First-principles data

Al4C2SSe (I-4, no. 82) | r2SCAN | elastic Debye temperature 624.5 K
TiFeNiGa (F-43m, no. 216) | r2SCAN (remark: not the ground state) | elastic Debye temperature 477.0 K
ZnInPSe (R3m, no. 160) | BLYP | elastic Debye temperature 264.4 K
MgGe2 (R-3m, no. 166) | LDA | elastic Debye temperature 298.4 K
In3Al2P3Sb2 (Imm2, no. 44) | PET-OMat-S (machine-learned potential) | elastic Debye temperature 275.1 K
2H-Si | r2SCAN | elastic Debye temperature 657.8 K; vs observed: Si (Fd-3m): Debye temperature 658 K (value at 0 K)
K2Li2HfTe4 (C2/m, no. 12) | r2SCAN | elastic Debye temperature 194.9 K
In4AlP3Sb2 (Imm2, no. 44), lattice parameters set to In4AlAs3Sb2 values | r2SCAN | elastic Debye temperature 268.8 K
FrAgCu2S2 (C2/c), P-1 order | PET-MAD-S 1.6 (machine-learned potential) (remark: doubtful: it relaxed to a cell whose proportions differ from the given one's by over 8%) | elastic Debye temperature 123.2 K
PtCuZn4 (C2/m, no. 12) | r2SCAN | elastic Debye temperature 258.7 K
Ga4AlBP4Sb2 (Cm, no. 8) | SevenNet-l3i5 (machine-learned potential) | elastic Debye temperature 320.4 K
La4SnPTe2 (P2/m, no. 10) | HSE06 | elastic Debye temperature 244.8 K